Calculations on the (001) surface plane of LaCrSe3 [Pnma] (outermost layer Se, subsurface La) with DFT-r2SCAN yield a calculated band gap at the surface of 0.34 eV.

With r²SCAN+rVV10, we obtain for the (0001) surface plane of PtP2O6F2 [P-3] (outermost layer F, subsurface P) a calculated band gap at the surface of 2.96 eV.

With DFT-r2SCAN, we obtain for the (001) surface plane of LiCaSb [Pnma] (outermost layer Li, subsurface Sb) a calculated band gap at the surface of 1.01 eV.

With DFT-r2SCAN, we obtain for the (010) surface plane of MoTe2O7 [P2_1/c] (outermost layer O, subsurface O, Te, O and MoO) a calculated band gap at the surface of 2.74 eV.

With r²SCAN+rVV10, we obtain for the (110) surface of AsSe2 [C2/m] (ending in As over AsSe) a calculated band gap at the surface of 0.72 eV.

Calculations on the (100) surface of Sr2CuTeO6 [I4/m] (ending in 2 O over Sr2CuTeO2) with DFT-r2SCAN yield a calculated band gap at the surface of 0.62 eV.

Calculations on the (100) surface plane of MgTi2O2(PO4)2 [P2_1/c] (outermost layer half a layer of Mg, subsurface O) with DFT-r2SCAN yield a calculated band gap at the surface of 2.63 eV.

Calculations on the (110) surface plane of C10H12MnN2O6 [C2/c] (outermost layer H (out of NH2), subsurface H (out of CH), H (out of OH), C (out of C2H), C, H, H, CH (out of C2H), O (out of OH), C (out of CH), NH (out of NH2) and CO) with r²SCAN+rVV10 yield a calculated band gap at the surface of 3.17 eV.

Calculations on the (11-1) surface plane of PtP2O7 (platinum(IV) pyrophosphate) [P2_1/c] (outermost layer O, subsurface O (out of 3 O), O, P, PO2, O, 2 O (out of 3 O) and O) with DFT-r2SCAN yield a calculated band gap at the surface of 0.00 eV.

Calculations on the (103) surface of Sr3Cu2Sc2O5S2 [I4/mmm] (ending in half a plane of Sr over S) with DFT-r2SCAN yield a calculated band gap at the surface of 1.99 eV.

Calculations on the (101) surface plane of Ba2OTe [P4/nmm] (outermost layer Te, subsurface Ba) with r²SCAN+rVV10 yield a calculated band gap at the surface of 1.52 eV.

Calculations on the (11-20) surface of SrTa4O11 [P6322] (ending in 2 O over half a plane of O, 2 Ta, TaO2 and 2 O) with DFT-r2SCAN yield a calculated band gap at the surface of 3.12 eV.